Computed values

Q: What does r²SCAN+D3(BJ) give for Mo₂S₃Se₅W₂ (space group Cm, monoclinic) ((100) in-plane biaxial strain of +1%)?
A: The calculated energy gap is 0.84 eV.

Q: What does PET-OMat-S (machine-learned potential) give for AuNi6Al (space group P4/mmm)?
A: The isotropic shear modulus μ (Hill approximation) is 70.45 GPa, the VRH-averaged elastic modulus E is 187.3 GPa, the elastic constant C11 is 234.3 GPa, the elastic constant C12 is 161.7 GPa, the elastic constant C13 is 155.5 GPa and the elastic constant C33 is 235.1 GPa.

Q: What does rVV10 give for CSiSn₂ (space group R3m, rhombohedral)?
A: The electronic density of states near the Fermi level (within about 0.2 eV) is 0.456 states/eV per atom and the Fermi velocity averaged over the Fermi surface is 6.296 10⁵ m/s.

Task: estimate the PBEsol result for awaruite (FeNi₃) (biaxially strained by +2% in the (001) plane, cell otherwise fixed).
Answer: net spin moment 1.18 μ_B/atom
In experiments on unstrained FeNi3 (Cu3Au type, Pm-3m), the saturation moment per atom is 1.2 μB (0 K, ordered state).

Q: What does PBEsol give for the lanthanum iron aluminum oxide La₂FeAlO₆ (space group R3̄, rhombohedral) ((0001) in-plane biaxial strain of -1%)?
A: The net spin moment is 0.10 μ_B/atom.

Task: estimate the PBE result for Al₃As₂N (space group I4̄m2, tetragonal).
Answer: ΔHf -0.49 eV per atom

Q: What does PET-MAD-S 1.6+D3(BJ) (machine-learned potential) give for a two-dimensional (2D) nanosheet of barium lead tin fluoride BaPbSn₂F₈ (in-plane εxx = εyy = -1.5%)?
A: The strain energy is 2.535 meV/atom and the average in-plane stress σ2D (+ tensile, − compressive) is -1.006 N/m.

Q: What does PBE give for a sheet of GeCrTe3 (+4% biaxial strain in its plane)?
A: The net spin moment is 0.60 μ_B/atom.